At the DFT (PBEsol) level, B2NP (P-4m2) shows a c13 of 125.9 GPa, a c33 of 477.5 GPa, a c44 of 236.9 GPa, a Voigt-Reuss-Hill Poisson ratio ν_VRH of 0.157, an empirically estimated Vickers hardness of 31.83 GPa and a longitudinal wave velocity of the polycrystalline aggregate of 12.64 km/s. At the hybrid DFT (HSE06) level, a (100)-oriented surface of YScIn2N4 (#119) (d_slab = 4.7 Å) shows a calculated energy band gap of 1.83 eV. At the r²SCAN+D3(BJ) level, a neutral vacancy on the S sublattice (V_S) (site 7 of 10) in TiSn3NbS10 (#156) (45-site supercell, all Δμ = 0 relative to the elemental phases) shows an E_f of 2.05 eV. According to WC, a (010) film of TiSi (about 8 Å thick) has a density of electronic states g(E) within roughly 0.2 eV on either side of the Fermi level of 0.846 states/eV per atom. According to DFT (r2SCAN), the (11-20) surface of V2GaC (P63/mmc) (7.3 Å film) has a WF of 3.79 eV. According to WC, K2MnCl4Br2 (#139) has a magnetic moment of 0.33 Bohr magnetons per atom. According to PET-OMat-S (machine-learned potential), Hf2Mo2C3 (C2/m) has a Hill-averaged shear modulus G_H of 136.6 GPa, a VRH-averaged elastic modulus E of 338.9 GPa, a Voigt-Reuss-Hill Poisson ratio ν_VRH of 0.241, a longitudinal wave velocity of the polycrystalline aggregate of 6.089 km/s, a speed of sound (shear waves, polycrystal) of 3.558 km/s and a Θ_D (elastic) of 501.4 K. At the r²SCAN+SOC level, a (110)-oriented surface of CaInAs (#129) (d_slab = 11.7 Å) (remark: doubtful: it includes the strain energy of another functional's geometry) shows a surface energy per unit area of 0.43 J m⁻². According to DFT (r2SCAN), Fe5Ni6Cu (#65) has a density of electronic states g(E) within roughly 0.4 eV on either side of the Fermi level of 0.613 states/eV per atom, a spin polarization near the Fermi level of -56.86 % and a max. atomic spin moment m_s of 3.128 μ_B. At the hybrid DFT (HSE06) level, Na-site Rb (Rb_Na) in double perovskite NaMgLaWO6 (#12) (1 of 4 replaced) (remark: doubtful: it includes the strain energy of another functional's geometry) shows a substitution energy of 0.43 eV. At the DFT (r2SCAN) level, LaIrNi2 (#160) shows a density of electronic states g(E) within roughly 0.4 eV on either side of the Fermi level of 0.713 states/eV per atom. At the MS0 level, a neutral Pd-on-Sc antisite defect (Pd_Sc) in Sc2PdCu (#225) (supercell size: 32 atoms) shows a density of electronic states g(E) within roughly 0.4 eV on either side of the Fermi level of 0.624 states/eV per atom.